Calculated properties

Rb$_2$In$_4$O$_7$ (No. 162) / r2SCAN / maximum eigenvalue of the hole effective-mass tensor 4.82 m0 / density of states effective mass of holes m$_{dh}$ 10.62 m0 / splitting between the top two valence bands at the VBM 0.00 eV / minimum splitting between the top two valence bands near the VBM 0.00 eV